1. Zn2LaAuTe4 [P2/m], at 2 GPa: PBEsol (remark: doubtful: the cell's symmetry or starting geometry may have kept it from a lower structure) electronic density of states near the Fermi level (within about 0.2 eV) 0.291 states/eV per atom